First-principles data

With PBEsol, we obtain for trigonal TiSi$_3$C$_4$ (P3m1) an elastic stiffness c13 of 83.39 GPa, an elastic stiffness c33 of 452.1 GPa, an elastic stiffness c44 of 36.07 GPa, a Poisson's ratio (Hill) of 0.309, a longitudinal wave speed c$_L$ in a polycrystal of 9.731 km s⁻¹ and a S-wave velocity of the polycrystalline material of 5.114 km s⁻¹.
With PBEsol+SOC, we obtain for rhombohedral BaPdH$_6$ (R$\bar{3}$m) an elastic stiffness c13 of 22.32 GPa, an elastic stiffness c33 of 47.06 GPa, an elastic stiffness c44 of 19.46 GPa, a Poisson's ratio (Hill) of 0.257, a longitudinal wave speed c$_L$ in a polycrystal of 3.576 km s⁻¹ and a S-wave velocity of the polycrystalline material of 2.047 km s⁻¹.
With r²SCAN, we obtain for tetragonal InAlPSb (P$\bar{4}$m2) an elastic stiffness c13 of 46.09 GPa, an elastic stiffness c33 of 91.60 GPa, an elastic stiffness c44 of 41.14 GPa, a Poisson's ratio (Hill) of 0.273, a H$_V$ (empirical estimate) of 4.980 GPa and a longitudinal wave speed c$_L$ in a polycrystal of 4.855 km s⁻¹.
Calculations on trigonal TlInMo$_2$O$_8$ (P$\bar{3}$m1) with LDA yield an elastic stiffness c13 of 37.96 GPa, an elastic stiffness c33 of 58.32 GPa, an elastic stiffness c44 of 7.08 GPa, a Poisson's ratio (Hill) of 0.400, a longitudinal wave speed c$_L$ in a polycrystal of 3.691 km s⁻¹ and a S-wave velocity of the polycrystalline material of 1.505 km s⁻¹.
Calculations on rhombohedral NaLiSn$_2$Br$_6$ (R3) with HISS+SOC yield an elastic stiffness c13 of 4.95 GPa, an elastic stiffness c33 of 12.01 GPa, an elastic stiffness c44 of 4.48 GPa, a Poisson's ratio (Hill) of 0.302, a longitudinal wave speed c$_L$ in a polycrystal of 1.966 km s⁻¹ and a S-wave velocity of the polycrystalline material of 1.047 km s⁻¹.
With PBEsol, we obtain for Sc2GaAlN4 (P4/mmm) an elastic stiffness c13 of 131.3 GPa, an elastic stiffness c33 of 374.5 GPa, an elastic stiffness c44 of 176.8 GPa, a Poisson's ratio (Hill) of 0.204, a longitudinal wave speed c$_L$ in a polycrystal of 9.333 km s⁻¹ and a S-wave velocity of the polycrystalline material of 5.690 km s⁻¹.
Calculations on trigonal CuIr$_2$ (P$\bar{3}$m1) with PBEsol yield an elastic stiffness c13 of 160.4 GPa, an elastic stiffness c33 of 493.9 GPa, an elastic stiffness c44 of 108.7 GPa, an orientationally averaged unscreened plasma frequency of 7.441 eV, an unscreened plasma energy in the basal plane of 7.619 eV and a ħω_p,c of 7.069 eV.
With PBEsol, we obtain for rhombohedral CaTaP$_2$ (R$\bar{3}$m) an elastic stiffness c13 of 76.14 GPa, an elastic stiffness c33 of 169.6 GPa, an elastic stiffness c44 of 89.85 GPa, an orientationally averaged unscreened plasma frequency of 4.311 eV, an unscreened plasma energy in the basal plane of 4.851 eV and a ħω_p,c of 2.946 eV.
With PBEsol, we obtain for BeHg2Zn2Se5 (I-4m2) an elastic stiffness c13 of 52.14 GPa, an elastic stiffness c33 of 85.90 GPa, an elastic stiffness c44 of 31.83 GPa, a Poisson's ratio (Hill) of 0.330, a longitudinal wave speed c$_L$ in a polycrystal of 3.753 km s⁻¹ and a S-wave velocity of the polycrystalline material of 1.892 km s⁻¹.
With r²SCAN, we obtain for rhombohedral TlNO$_3$ (R3m) (remark: doubtful: it relaxed to a cell whose proportions differ from the given one's by over 8%) an elastic stiffness c13 of 16.45 GPa, an elastic stiffness c33 of 15.29 GPa, an elastic stiffness c44 of 5.03 GPa, a Poisson's ratio (Hill) of 0.355, a longitudinal wave speed c$_L$ in a polycrystal of 2.303 km s⁻¹ and a S-wave velocity of the polycrystalline material of 1.093 km s⁻¹.
Calculations on Mg3AlGaS6 (R3m) with PBEsol yield an elastic stiffness c13 of 60.39 GPa, an elastic stiffness c33 of 84.95 GPa, an elastic stiffness c44 of 16.77 GPa, a Poisson's ratio (Hill) of 0.397, a longitudinal wave speed c$_L$ in a polycrystal of 5.740 km s⁻¹ and a S-wave velocity of the polycrystalline material of 2.369 km s⁻¹.
Calculations on rhombohedral InAl$_4$As$_4$Sb (R3m) with PBEsol yield an elastic stiffness c13 of 34.70 GPa, an elastic stiffness c33 of 124.5 GPa, an elastic stiffness c44 of 29.63 GPa, a Poisson's ratio (Hill) of 0.275, a H$_V$ (empirical estimate) of 5.105 GPa and a longitudinal wave speed c$_L$ in a polycrystal of 5.051 km s⁻¹.
With PBEsol, we obtain for BaCaCuAl (R3m) an elastic stiffness c13 of 14.05 GPa, an elastic stiffness c33 of 20.20 GPa, an elastic stiffness c44 of 5.80 GPa, an orientationally averaged unscreened plasma frequency of 2.911 eV, an unscreened plasma energy in the basal plane of 3.039 eV and a ħω_p,c of 2.634 eV.
Calculations on tetragonal LiLa$_2$AuO$_2$Se$_2$ (P$\bar{4}$m2) with PBEsol yield an elastic stiffness c13 of 52.29 GPa, an elastic stiffness c33 of 88.39 GPa, an elastic stiffness c44 of 27.85 GPa, a Poisson's ratio (Hill) of 0.302, a longitudinal wave speed c$_L$ in a polycrystal of 4.011 km s⁻¹ and a S-wave velocity of the polycrystalline material of 2.136 km s⁻¹.
With PBEsol, we obtain for rhombohedral HfSi$_5$C$_6$ (R3) an elastic stiffness c13 of 99.35 GPa, an elastic stiffness c33 of 334.0 GPa, an elastic stiffness c44 of 126.0 GPa, a Poisson's ratio (Hill) of 0.243, a longitudinal wave speed c$_L$ in a polycrystal of 8.676 km s⁻¹ and a S-wave velocity of the polycrystalline material of 5.056 km s⁻¹.
Calculations on rhombohedral TiRuO$_3$ (R$\bar{3}$) with HSE06 yield an elastic stiffness c13 of 186.4 GPa, an elastic stiffness c33 of 268.6 GPa, an elastic stiffness c44 of 128.6 GPa, a Poisson's ratio (Hill) of 0.336, a longitudinal wave speed c$_L$ in a polycrystal of 7.466 km s⁻¹ and a S-wave velocity of the polycrystalline material of 3.713 km s⁻¹.